Computed values

ferroelectric LiTaO3 in R3c, Sc on Ta's site
functional: r2SCAN meta-GGA
remark: this charge state isn't settled
nearest-neighbour Sc–O distance, charge state -2: 2.04 Å
Sc displacement from the ideal lattice site, charge state -2: 0.00 Å